DFT results

| Compound | Space group | Functional | Volume per atom [Å3/atom] |
|---|---|---|---|
| yttrium oxytelluride | #139 | DFT-PBEsol | 18.5 |